DFT results

Crystal  Case  Functional  Remark  Result
glassy SnO2  reaction Sn-O + H2 → Sn-H + H-O of one molecule with one Sn-O bond, one site selected for a low-lying transition state and product, d(Sn–O) = 1.93 Å, ∠Sn–O–Sn = 128°, attacked Sn with 5 O neighbors, leaving O with 2 Sn  PBE0-D3(BJ) on r2SCAN+rVV10 geometries  barely checked against measurements; a learned potential made the glass; probably about 0.2 eV too low, to judge by coupled cluster on molecules; the search is unsure in glasses with a metal; reducing the cations instead may be far more favourable; the attacked bond doesn't fully break  transition-state energy (relative to the free gas and the empty glass) 0.53 eV; activation barrier (from the molecule's lowest state beside the bond) 0.26 eV
glassy GeSe  reaction Ge-Ge + CH3OH → Ge-OCH3 + H-Ge of one molecule with one Ge-Ge bond, typical-bond average, N = 3  r2SCAN+rVV10  barely checked against measurements; a learned potential made the glass; probably about 0.2 eV too low, to judge by coupled cluster on molecules; many such bonds gave no path; at some sites the attacked bond doesn't fully break; at some sites it includes a lasting rearrangement of the glass  transition-state energy (relative to the free gas and the empty glass) 2.00 eV
glassy HfSiO4  reaction Si-O + CH3OH → Si-OCH3 + H-O of one molecule with one Si-O bond, attack on Si bonded to 4 O, cleaving one typical 1.62 Å bond to O that bridges 2 Si at 133°  PBE0-D3(BJ) on r2SCAN+rVV10 geometries  barely checked against measurements; a learned potential made the glass; probably about 0.2 eV too low, to judge by coupled cluster on molecules; the search is unsure in glasses with a metal  transition-state energy (relative to the free gas and the empty glass) 1.89 eV; activation barrier (from the molecule's lowest state beside the bond) 0.92 eV
amorphous GeS2  reaction S-S + H2O → S-OH + H-S of one molecule with one S-S bond, at one 2.05 Å bond picked as typical, with the attacked S bonded to 1 S and 1 Ge, and the leaving S to 1 S and 1 Ge at an angle of 101° to the bond  PBE0-D3(BJ) on r2SCAN+rVV10 geometries  barely checked against measurements; a learned potential made the glass; probably about 0.2 eV too low, to judge by coupled cluster on molecules; the highest of 2 saddles  transition-state energy (relative to the free gas and the empty glass) 2.82 eV; activation barrier (from the molecule's lowest state beside the bond) 3.13 eV
SiOₓ (amorphous, x = 1.5, cell formula Si44O66)  reaction Si-O + NH3 → Si-NH2 + H-O of one molecule with one Si-O bond, lowest of all such bonds tested  rev-vdW-DF2 on r2SCAN+rVV10 geometries  barely checked against measurements; the glass is a bond-switching model; probably about 0.2 eV too low, to judge by coupled cluster on molecules  transition-state energy (relative to the free gas and the empty glass) 0.48 eV
hydrogenated amorphous silicon carbide (SiC:H) with 42% H (modelled as Si40C44H60)  reaction Si-H + H2S → Si-SH + H2 of one molecule with one Si-H bond, at one 1.51 Å bond picked as typical, with the attacked Si bonded to 1 H and 3 C, and the leaving H to 1 Si  PBE0-D3(BJ) on r2SCAN+rVV10 geometries  barely checked against measurements; the glass is a bond-switching model; probably about 0.2 eV too low, to judge by coupled cluster on molecules  transition-state energy (relative to the free gas and the empty glass) 2.41 eV; activation barrier (from the molecule's lowest state beside the bond) 2.45 eV
β-Si3N4(0001), surface coverage 6.0 NH2 nm⁻² and 6.0 NH nm⁻²  reaction N-SiH(NMe2)2* + NH2 → N-SiH(NH2)(NMe2)* + NMe2 (ligand's substitution by a radical; following N-H* + SiH(NMe2)3 → N-SiH(NMe2)2* + HNMe2; the grafted Si is bonded to one NH of the surface), A = 1.50 nm² per surface cell  r2SCAN+rVV10  not checked against measurements; a barrierless path may exist  transition-state energy (relative to the separated reactants) -0.13 eV; reverse barrier (from the adsorbed products) 0.88 eV
glassy As2Se3  reaction Se-Se + H2 → Se-H + H-Se of one molecule with one Se-Se bond, at a representative 2.36 Å bond whose attacked Se binds 1 Se and 1 As and whose leaving Se binds 1 Se and 1 As at 97° to the bond  PBE0-D3(BJ) on r2SCAN+rVV10 geometries  barely checked against measurements; a learned potential made the glass; other bonds change too; probably about 0.2 eV too low, to judge by coupled cluster on molecules  transition-state energy (relative to the free gas and the empty glass) 1.49 eV; activation barrier (from the molecule's lowest state beside the bond) 1.12 eV
glassy HfAl2O5  reaction Hf-O + H2 → Hf-H + H-O of one molecule with one Hf-O bond, one representative scissile bond (2 Å), attacked Hf centre bound to 7 O, leaving-group O bound to 1 Al and 2 Hf at 103° and 121° to the scissile bond  r2SCAN+rVV10  barely checked against measurements; a learned potential made the glass; probably about 0.2 eV too low, to judge by coupled cluster on molecules; the search is unsure in glasses with a metal; the attacked bond doesn't fully break  transition-state energy (relative to the free gas and the empty glass) 2.22 eV
glassy Si4O5N2  reaction Si-O + HCl → Si-Cl + H-O of one molecule with one Si-O bond, at one 1.64 Å bond selected for low transition-state and product energies, attacked Si coordinated by 3 O and 1 N, leaving O by 2 Si, Si–O–Si angle 94°  r2SCAN on r2SCAN+rVV10 geometries  barely checked against measurements; a learned potential made the glass; probably about 0.2 eV too low, to judge by coupled cluster on molecules  transition-state energy (relative to the free gas and the empty glass) 0.34 eV; activation barrier (from the molecule's lowest state beside the bond) 0.53 eV
porous low-k organosilicate glass (SiCOH) with two methyl groups per three Si atoms (simulated as Si27C18O45H54)  reaction Si-O + H2S → Si-SH + H-O of one molecule with one Si-O bond, site selected as typical, Si–O distance 1.62 Å, first shell of 3 O and 1 C for the attacked Si and 2 Si for the leaving O, Si–O–Si = 141°  PBE0-D3(BJ) on r2SCAN+rVV10 geometries  barely checked against measurements; the glass is a bond-switching model; probably about 0.2 eV too low, to judge by coupled cluster on molecules  transition-state energy (relative to the free gas and the empty glass) 1.70 eV; activation barrier (from the molecule's lowest state beside the bond) 2.02 eV
glassy Zn2SiO4  reaction Si-O + H2 → Si-H + H-O of one molecule with one Si-O bond, single site picked for low TS energy, d(Si–O) = 1.62 Å, attacked Si coordination 4 O, leaving O coordination 1 Si + 2 Zn, angles to the bond at that O = 120°, 141°  r2SCAN on r2SCAN+rVV10 geometries  barely checked against measurements; a learned potential made the glass; other bonds change too; probably about 0.2 eV too low, to judge by coupled cluster on molecules; the search is unsure in glasses with a metal; reducing the cations instead may be far more favourable; the attacked bond doesn't fully break  transition-state energy (relative to the free gas and the empty glass) 1.53 eV; activation barrier (from the molecule's lowest state beside the bond) 1.00 eV
amorphous SiO2 of low density  reaction Si-O + NH3 → Si-NH2 + H-O of one molecule with one Si-O bond, at one 1.63 Å bond picked for a low transition state and for a low product, with the attacked Si bonded to 4 O, and the leaving O to 2 Si at an angle of 160° to the bond  r2SCAN+rVV10  barely checked against measurements; the glass is a bond-switching model; probably about 0.2 eV too low, to judge by coupled cluster on molecules  transition-state energy (relative to the free gas and the empty glass) 0.56 eV; activation barrier (from the molecule's lowest state beside the bond) 1.42 eV
glassy InGaZnO4  reaction Zn-O + NH3 → Zn-NH2 + H-O of one molecule with one Zn-O bond, at one 1.95 Å bond picked for a low transition state and for a low product, with the attacked Zn bonded to 4 O, and the leaving O to 2 Zn, 1 Ga and 1 In at angles of 90°, 104° and 157° to the bond  rev-vdW-DF2 on r2SCAN+rVV10 geometries  barely checked against measurements; a learned potential made the glass; other bonds change too; probably about 0.2 eV too low, to judge by coupled cluster on molecules; the search is unsure in glasses with a metal; the attacked bond doesn't fully break; a higher saddle may lie on the way  transition-state energy (relative to the free gas and the empty glass) 0.20 eV
amorphous Hf2Si2O5N2  reaction Si-O + NH3 → Si-NH2 + H-O of one molecule with one Si-O bond, at one 1.59 Å bond picked for a low transition state, with the attacked Si bonded to 3 O and 1 N, and the leaving O to 1 Si and 1 Hf at an angle of 132° to the bond  r2SCAN on r2SCAN+rVV10 geometries  barely checked against measurements; a learned potential made the glass; other bonds change too; probably about 0.2 eV too low, to judge by coupled cluster on molecules; the search is unsure in glasses with a metal; the highest of 3 saddles  transition-state energy (relative to the free gas and the empty glass) 0.79 eV
amorphous GeSe2  reaction Se-Se + HBr → Se-Br + H-Se of one molecule with one Se-Se bond, at one 2.36 Å bond picked as typical, with the attacked Se bonded to 1 Ge and 1 Se, and the leaving Se to 1 Se and 1 Ge at an angle of 101° to the bond  r2SCAN on r2SCAN+rVV10 geometries  barely checked against measurements; a learned potential made the glass; other bonds change too; probably about 0.2 eV too low, to judge by coupled cluster on molecules  transition-state energy (relative to the free gas and the empty glass) 1.37 eV; activation barrier (from the molecule's lowest state beside the bond) 1.30 eV
organosilicate glass (SiCOH) with one methyl group to three Si (modelled as Si30C10O55H30)  reaction Si-CH3 + CH3OH → Si-OCH3 + CH4 of one molecule with one Si-CH3 bond, at one 1.83 Å bond picked as typical, with the attacked Si bonded to O at 1.61, O at 1.62, O at 1.64 and C at 1.83 Å, and the leaving C to 3 H and 1 Si at angles of 110°, 111° and 112° to the bond  r2SCAN+rVV10  barely checked against measurements; the glass is a bond-switching model; probably about 0.2 eV too low, to judge by coupled cluster on molecules  transition-state energy (relative to the free gas and the empty glass) 1.50 eV; activation barrier (from the molecule's lowest state beside the bond) 1.74 eV
amorphous SiBCN with 8 at.% H (Si28B24N54C8H10 model)  reaction Si-N + CH3OH → Si-OCH3 + H-N of one molecule with one Si-N bond, attack on Si bonded to 4 N, cleaving one typical 1.78 Å bond to N that links 3 Si, at 111° and 122° to that bond  rev-vdW-DF2 on r2SCAN+rVV10 geometries  barely checked against measurements; the glass is a bond-switching model; other bonds change too; this glass's gap and easiest reactions may be those of defects; probably about 0.2 eV too low, to judge by coupled cluster on molecules  transition-state energy (relative to the free gas and the empty glass) 2.27 eV; activation barrier (from the molecule's lowest state beside the bond) 0.86 eV
glassy Y2Si2O7  reaction Si-O + HF → Si-F + H-O of one molecule with one Si-O bond, typical-bond average, N = 2  r2SCAN on r2SCAN+rVV10 geometries  barely checked against measurements; a learned potential made the glass; probably about 0.2 eV too low, to judge by coupled cluster on molecules; the search is unsure in glasses with a metal; many such bonds gave no path; at some sites a higher saddle may lie on the way; at some sites the H passes by way of another atom  transition-state energy (relative to the free gas and the empty glass) 1.42 eV
organosilicate glass (SiCOH) with one methyl group to each Si (modelled as Si22C22O33H66)  reaction Si-O + H2S → Si-SH + H-O of one molecule with one Si-O bond, mean over 3 typical bonds  PBE0-D3(BJ) on r2SCAN+rVV10 geometries  barely checked against measurements; the glass is a bond-switching model; probably about 0.2 eV too low, to judge by coupled cluster on molecules; at some sites a higher saddle may lie on the way  transition-state energy (relative to the free gas and the empty glass) 1.71 eV; activation barrier (from the molecule's lowest state beside the bond) 2.01 eV
Ge(100)-(2×1), with one Cl on each dimer atom  etch step Br(g) → Br (on the site's own Ge), with none of the surface's bonds parted (the first reaction of Br• near the Ge-Ge dimer bond of (*Ge)2(*GeCl)GeCl), 1.28 nm² cell  HSE06-D3(BJ)//r2SCAN+rVV10  this method missed its lab check on barriers; a barrierless path may exist; another bond may react more easily; its electronic state is in doubt; semilocal DFT tends to lower or remove radicals' barriers; the etchant has already bound at the start; the saddle may be that of another motion; without the halogen atom's spin-orbit coupling  transition-state energy (relative to the separated reactants) -0.58 eV
hydroxylated α-Al2O3(0001), with 15.3 bridging OH per nm²  reaction O-H* + NbF5 → O-NbF4* + HF (first ligand exchange), in-plane supercell area of 1.37 nm²  HSE06-D3(BJ)//r2SCAN+rVV10  r2SCAN+rVV10 missed its lab check on barriers  transition-state energy (relative to the separated reactants) -1.12 eV; reverse barrier (from the adsorbed products) 1.12 eV; overall barrier (largest rise from any state to a later one, desorption included) 0.78 eV
otherwise H-passivated C(111) diamond surface  reaction SiH2(g) → SiH2* (addition to dangling bonds; the Si atom bridges the two sites) at two neighbouring top atoms (bare C and bare C), A = 0.88 nm² per surface cell  rev-vdW-DF2//r2SCAN+rVV10  r2SCAN+rVV10 missed its lab check on barriers; a lower path may exist; a spin crossing wasn't calculated; a structure isn't fully relaxed; its electronic state is in doubt  transition-state energy (relative to the separated reactants) -2.74 eV
glassy WO3  reaction W-O + HBr → W-Br + H-O of one molecule with one W-O bond, lowest of all such bonds tested  PBE0-D3(BJ) on r2SCAN+rVV10 geometries  barely checked against measurements; a learned potential made the glass; its cells are open ones, with large voids; probably about 0.2 eV too low, to judge by coupled cluster on molecules; the search is unsure in glasses with a metal; the molecule may have easier ways to react; the attacked bond doesn't fully break  transition-state energy (relative to the free gas and the empty glass) -0.05 eV